According to rSCAN, CdLiSeCl in R3m has a computed band gap Eg of 1.97 eV.
At the DFT-r2SCAN level, YAu2Zn3 in P6/mmm shows a V/N of 17.9 Å3/atom.